First-principles data

Q: What does r2SCAN+rVV10 give for a surface Cu atom (bonded to 9 Cu, and to N of the adsorbate; 0.1 Å above the adsorbate-free surface's top heavy atom; one of 2 alike) beside intact adsorbed benzotriazole on bare Cu(111) (coverage 1.14 per nm²)?
A: The length of the shortest copper–copper bond is 2.50 angstrom, the max. Cu-Cu bond distance is 2.60 angstrom and the d(Cu–N_ads) is 2.07 angstrom.